Crystal; Case; Functional; Remark; Mean cation–anion bond length in cation layer 1 (numbered from the higher-vacuum-level side) [Å]; Mean cation–anion bond length in cation layer 2 (numbered from the higher-vacuum-level side) [Å]; Mean cation–anion bond length in cation layer 3 (numbered from the higher-vacuum-level side) [Å]; Mean cation–anion bond length in cation layer 4 (numbered from the higher-vacuum-level side) [Å]; Mean cation–anion bond length in cation layer 5 (numbered from the higher-vacuum-level side) [Å]; Mean cation–anion bond length in cation layer 6 (numbered from the higher-vacuum-level side) [Å]
free-standing (110) slab of monoclinic (P21/c) Hf₀.₅Zr₀.₅O₂ with 8 cation layers; alternating Hf and Zr planes, 1 O adsorbed as peroxide on each surface per 38 Å² cell; r2SCAN+rVV10; not checked against measurements; 2.092; 2.150; 2.126; 2.129; 2.129; 2.127